Compound  Space group  System  Theory  Remark  Result
rutile TiO2 with 1 Si for Ti in 8 formula units  -  (101) film clamped to the lattice of MoO2, space group P1, the ideal rutile cell's axes, single domain at 0 K and fixed strain  r²SCAN+rVV10 with PBEsol's Born charges and ε∞  this method missed its lab check; the cell is polar, so this may be a frozen ferroelectric's response; undoped rutile TiO2 comes out much too soft  through-thickness large-signal dielectric constant κ for a ±1 MV/cm field swing 57.5; through-thickness polarization induced by a 1 MV/cm field (polarity with the weaker response) 4.94 μC/cm²; volumetric energy storage density (ESD) at 1 MV/cm across the film thickness in the stiffer bias polarity 2.47 J/cm³
GaAs  -  interstitial Zn atom (Zn_i), charge +2, no free-carrier scattering, 1e20 defects/cm³, 300 K, relaxation-time approximation  PBEsol (partly with r²SCAN force constants) + T-matrix and Boltzmann transport  the same calculation in r2SCAN missed its lab check on dopants that give free carriers; the defect's scattering is probably a little low  frequency below which phonons carry 50% of the heat 1.2 THz; cutoff phonon mean free path for 50% accumulation of κ_lat 270 nm
reaction Si(CH3)2(N(C(CH3)(NCH3))(CH3))* → Si(CH3)(N(C(CH3)(NCH3))(CH3))* + CH3* on Ni(111)  -  -  harmonic transition-state theory on rev-vdW-DF2  this method missed its lab check on barriers  log10 of the rate constant of the forward reaction in s⁻¹ at 200 °C 5.2; log10 of the rate constant of the forward reaction in s⁻¹ at 300 °C 6.5; log10 of the rate constant of the forward reaction in s⁻¹ at 400 °C 7.4; log10 of the reverse rate constant in s⁻¹ at 300 °C, per site at unit coverages 5.7
phosphosilicate glass with one P to eight Si (modelled as Si32P4O74)  -  one N2 molecule, at one cell's bottleneck, in a ring of 8 Si, 2 P and 10 O atoms, centred 2.22 Å from the nearest atom of the undisturbed glass, closest contact N to O 2.73 Å  rev-vdW-DF2 on r²SCAN+rVV10 geometries  not checked against measurements; the glass is a bond-switching model  permeation activation energy EP (maximum along the most favorable pathway through the glass, measured from the free gas) 0.89 eV; diffusion activation energy ED (maximum along the most favourable pathway through the glass, measured from the most stable site) 1.07 eV
Mo (110), bare  -  reaction MoO2Cl2 → MoOCl2* + O* at a full inhibitor layer of pivalic acid (bound by tBuCOOH → C5H9O* + O* + ½ H2; 2.6 per nm²), 1.54 nm² cell, gas at 10 Pa  transition-state theory on rev-vdW-DF2//r²SCAN+rVV10  not checked against measurements; from a constrained structure, not a true saddle; the inhibitors move aside, over an unknown barrier; the rate leaves out the wait in a deeper state, so may be far too fast; the top may be a constrained point on the way into the layer; with estimated vibrations  Arrhenius activation energy of the reaction from the adsorbed state at 400 °C 0.45 eV; base-10 logarithm of the unimolecular rate constant from the adsorbed state in s⁻¹ at 400 °C 8.8; log10 of the rate constant of the reverse reaction in s⁻¹ at 400 °C -2.8; log10 of the reactive sticking coefficient at 400 °C -6.1
CuF + F⁺ + 2e⁻ channel in the electron ionization of gas-phase CuF2  -  -  r²SCAN-D4//ωB97X-D3(BJ)  not checked against measurements  0 K thermochemical threshold energy 21.55 eV
adsorbed cyclo[CCCCHCHCH] on the Al-terminated RuAl(100) surface  -  -  RPBE//rev-vdW-DF2  the same calculation in rev-vdW-DF2 missed its lab check  formation energy (reference species: CH4(g), H2(g)) 8.85 eV
θ-CuAl2  I4/mcm  Fe on Cu's site  DFT-PBEsol  not checked against measurements  defect relaxation volume -3.2 Å^3; local magnetic moment on the solute atom 0.0 μB; change in total magnetic moment due to the defect 0.0 μB; slope of the defect formation energy versus biaxial strain in the (001) plane (tensile positive) -1 meV/%; formation energy change per unit tensile strain under [100] uniaxial stress 0 meV/%
gaseous Mo(O)Me4  -  -  PBE0-D3(BJ)  -  dipole moment 2.11 D; HOMO level -7.27 eV; theoretical HOMO-LUMO separation 4.59 eV; zero-point vibrational correction 384.2 kJ/mol; S⦵(298 K) 417 J/(mol K); harmonic ν̃ of the most intense IR band 1055 cm^-1
4H-SiC  -  substitutional F on the C site (F_C), 4H polytype, charge +1, Cs symmetry, atom: the defect's F, with 2 Si as neighbours  HSE06 at r²SCAN's lattice  -  Einstein frequency along the stiffest axis (all other atoms fixed) 379 cm^-1
O-vacancy defect in an a-In-Ga-O film composition of In:Ga = 3:1 (atomic)  -  180-atom sample no. 1  HISS  a learned potential made the glass; not checked against measurements  effective long-range hopping barrier with the deepest site as energy zero, charge +2 1.49 eV
amorphous HfO2 with 6.7 F per nm²  -  full inhibitor layer of butanethiol (bound by BuSH + F* → C4H9S* + HF), 1.19 nm² cell, 4.2 molecules per nm²  ωB97M-V//r²SCAN+rVV10  r2SCAN+rVV10 missed its lab check on layers' densities and losses; one patch of a glass that a learned potential made; sensitive to the site; the full layer is unfavourable at 200 °C and 100 Pa; the slab has a lower form; this layer may not form  mean reaction energy per molecule 0.30 eV; reaction energy for re-adsorption of the most weakly bound molecule 0.58 eV